Computed values

According to rev-vdW-DF2, N2H4 on Ir(211) with 1.6 preadsorbed MeCp ligands per nm² (1.82 nm² surface supercell) (remark: this method missed its lab check on clean surfaces; the clean surface's cell may differ in width) has a weakening of adsorption relative to the clean surface (positive if weaker) of 0.43 eV.
At the optB88-vdW//rev-vdW-DF2 level, adsorbed HCO on chd-precovered (1.9 nm⁻²) Ru(0001) (1.59 nm² cell, chd: 1,3-cyclohexadiene) (remark: the same calculation in rev-vdW-DF2 missed its lab check on clean surfaces; an adsorbed state may be short-lived; the clean surface's cell may differ in width) shows a weakening of adsorption relative to the clean surface (positive if weaker) of -0.05 eV.
According to r2SCAN+rVV10//rev-vdW-DF2, SiHCl3/CoSi(100) (Co/Si termination, acac precoverage 2.6 × 10¹⁴ cm⁻²) (1.56 nm² cell, acac: acetylacetonate) (remark: the same calculation in rev-vdW-DF2 missed its lab check on clean surfaces; a pose with a barely broken bond is lower; an adsorbed state may be short-lived; it may split as it lands; the slab's lower magnetic state isn't used; the clean surface's cell may differ in width; it binds differently on the clean surface) has a weakening of adsorption relative to the clean surface (positive if weaker) of 0.71 eV.
At the r2SCAN+rVV10//rev-vdW-DF2 level, H2(ads) on I-precovered Mo(321) with an I areal density of 6.3 × 10^14 cm⁻² (1.11 nm² surface supercell) (remark: the same calculation in rev-vdW-DF2 missed its lab check on clean surfaces; an adsorbed state may be short-lived; it may split as it lands; it binds differently on the clean surface) shows a weakening of adsorption relative to the clean surface (positive if weaker) of 0.53 eV.